DFT results

At the r2SCAN+rVV10 level, HgSb (Pbca, orthorhombic) shows a ρ of 9.14 g/cm^3, a cohesive energy of the solid of 1.71 eV/atom and a total DOS at the Fermi energy of 0.051 per eV per atom.

At the r2SCAN level, Be2ZnO3 (Imm2, orthorhombic) shows a ρ of 4.43 g/cm^3 and a cohesive energy of the solid of 5.40 eV/atom.

At the r2SCAN level, UPdS2 (P2_1/c, monoclinic) shows a ρ of 8.67 g/cm^3, a signed distance to the hull of all other phases (positive above) of 61 meV per atom and a cohesive energy of the solid of 5.21 eV/atom.

According to r2SCAN, Zr5BrCl3 (P3m1, trigonal) has a ρ of 4.95 g/cm^3, a signed distance to the hull of all other phases (positive above) of 29 meV per atom, a cohesive energy of the solid of 4.98 eV/atom and a total DOS at the Fermi energy of 0.26 per eV per atom.

At the r2SCAN level, Zr3AsSe2 (P-6m2, hexagonal) shows a ρ of 6.89 g/cm^3, a signed distance to the hull of all other phases (positive above) of 45 meV per atom, a cohesive energy of the solid of 5.60 eV/atom and a total DOS at the Fermi energy of 0.49 per eV per atom.

Experimentally, Ga2BaSiS6 (trigonal, R3) has a density of 3.622 g/cm³ (calculated from lattice parameters, X-ray). According to r2SCAN, Ga2BaSiS6 (P1, triclinic) has a ρ of 3.55 g/cm^3, a signed distance to the hull of all other phases (positive above) of -13 meV per atom and a cohesive energy of the solid of 4.22 eV/atom.

According to r2SCAN, HfSc2B6 (P6/mmm, hexagonal) has a ρ of 6.17 g/cm^3, a signed distance to the hull of all other phases (positive above) of 2 meV per atom, a cohesive energy of the solid of 6.69 eV/atom and a total DOS at the Fermi energy of 0.23 per eV per atom.

When CsDyCdTe3 (Cmcm) is measured, the density is 5.956 g/cm³ (orthorhombic, X-ray density). According to r2SCAN+rVV10, CsDyCdTe3 (Cmcm) has a ρ of 5.95 g/cm^3 and a signed distance to the hull of all other phases (positive above) of -21 meV per atom.

According to r2SCAN, LuAgMgTe3 (P3m1) has a ρ of 5.94 g/cm^3, a signed distance to the hull of all other phases (positive above) of 55 meV per atom and a cohesive energy of the solid of 3.59 eV/atom.

According to r2SCAN, Sn4BiPTe4 (C2/m, monoclinic) has a ρ of 6.64 g/cm^3, a cohesive energy of the solid of 2.95 eV/atom and a total DOS at the Fermi energy of 0.012 per eV per atom.

According to r2SCAN, NiSrO2 (Cmcm, orthorhombic) has a ρ of 5.36 g/cm^3 and a cohesive energy of the solid of 5.08 eV/atom.

According to r2SCAN, BaPt3O4 (Pm-3n) has a ρ of 12.20 g/cm^3, a signed distance to the hull of all other phases (positive above) of 172 meV per atom, a cohesive energy of the solid of 4.88 eV/atom and a total DOS at the Fermi energy of 0.147 per eV per atom.